DFT results

TaMo3C4 (Cmmm), on the lattice of TaNb3C4 | TPSS | calculated E_gap 0.00 eV
antiperovskite La₃AlN, at 1 GPa | r2SCAN | calculated E_gap 0.00 eV
MgSnCd₂Se₄ (C2/m), at 12 GPa | r2SCAN | calculated E_gap 0.00 eV
SnSiO₄ (P2₁/c), (001) biaxial strain, ε = +2.4% | revPBE+D3 | calculated E_gap 1.78 eV